[PET-OMat-S (machine-learned potential)] ordered Hf0.5Zr0.5SiO4 (space group I-4m2, No. 119), -2.4% [100] uniaxial strain: average volume per atom = 10.9 Å³ per atom
[PBEsol] NbGaSr3O7 (space group I4mm, No. 107), -2% (001) biaxial strain: E_strain = 8.897 meV per atom, average in-plane stress (tensile positive) = -5.202 GPa